Calculated properties

Within MACE-MPA-0 (machine-learned potential), TiV4W (F-43m, No. 216) is found to have a formation energy per atom of -0.01 eV atom⁻¹.

ZnInAlSe4 (I-4, No. 82) was studied in PET-OMAD-S (machine-learned potential), where its formation energy per atom equals -0.68 eV atom⁻¹.

Hf4AgZn (P4/mmm, No. 123) was studied in HSE06 (remark: doubtful: it includes the strain energy of another functional's geometry), where its formation energy per atom equals -0.15 eV atom⁻¹.

Within r²SCAN, ScGeS (P4/nmm, No. 129) is found to have a formation energy per atom of -1.34 eV atom⁻¹.

Ga4P3Sb (P3m1) was studied in MACE-MPA-0 (machine-learned potential), where its formation energy per atom equals -0.31 eV atom⁻¹.

Within PBEsol, BaTeI (Immm) is found to have a formation energy per atom of -1.60 eV atom⁻¹.

LaIrSi3 (I4mm) was studied in PBEsol, where its formation energy per atom equals -0.91 eV atom⁻¹.

CsRbLi2HfSe4 (P2) was studied in optB86b-vdW (remark: doubtful: it includes the strain energy of another functional's geometry), where its formation energy per atom equals -1.35 eV atom⁻¹.

YLuNb2O8 (Cm, No. 8) was studied in MACE-MPA-0 (machine-learned potential), where its formation energy per atom equals -3.23 eV atom⁻¹.

Within AM05, CsRbAu2Cl2F4 (Cm, No. 8) (remark: doubtful: it includes the strain energy of another functional's geometry) is found to have a formation energy per atom of -1.49 eV atom⁻¹.

Within r²SCAN, PdAg2Ga (Fmmm, No. 69) is found to have a formation energy per atom of -0.19 eV atom⁻¹.

Within HSE06, ZnSnBi2 (R3m, No. 160) is found to have a formation energy per atom of 0.04 eV atom⁻¹.

Within LDA, CuGaZn (P4/nmm, No. 129) is found to have a formation energy per atom of -0.02 eV atom⁻¹.

Within SCAN+rVV10, Rb4HIBr2 (P2/m, No. 10) is found to have a formation energy per atom of -1.55 eV atom⁻¹.

Within PET-OMat-S (machine-learned potential), YNiAl2 (Cmcm, No. 63) is found to have a formation energy per atom of -0.65 eV atom⁻¹.

Within rVV10, NbWTe4 (Cm) is found to have a formation energy per atom of -0.19 eV atom⁻¹.

ScInCdSe3 (Cmcm, No. 63) was studied in HSE06, where its formation energy per atom equals -1.06 eV atom⁻¹.

Within vdW-DF3-opt2, V3C2 (R-3c, No. 167) is found to have a formation energy per atom of -0.58 eV atom⁻¹.

Ca2InSbO6 (C2/m, No. 12) was studied in r²SCAN+D3(BJ)-ATM (remark: doubtful: it includes the strain energy of another functional's geometry), where its formation energy per atom equals -2.45 eV atom⁻¹.

Ru2PtCuAl2 (C2) was studied in r²SCAN+rVV10, where its formation energy per atom equals -0.38 eV atom⁻¹.

Within PBEsol, YScAu2Ge2 (P3m1, No. 156) is found to have a formation energy per atom of -0.85 eV atom⁻¹.

Within LAK, NaScGeBr3Cl3 (P1, No. 1) (remark: doubtful: it includes the strain energy of another functional's geometry) is found to have a formation energy per atom of -1.75 eV atom⁻¹.

Ge3SSeTe (Cm) was studied in LDA (remark: doubtful: it includes the strain energy of another functional's geometry), where its formation energy per atom equals -0.22 eV atom⁻¹.

Sn2PtS2Se4 (P3m1, No. 156) was studied in HSE06 (remark: doubtful: it includes the strain energy of another functional's geometry), where its formation energy per atom equals -0.35 eV atom⁻¹.